DFT results

| compound | space group | case | theory | remark | formation energy with Fermi level in mid gap [eV] |
|---|---|---|---|---|---|
| SrMgGe | Pnma | aluminum-for-magnesium substitution, growth conditions most conducive to defect formation | r2SCAN with HSE06 band edges | further charges may be stable | 0.32 |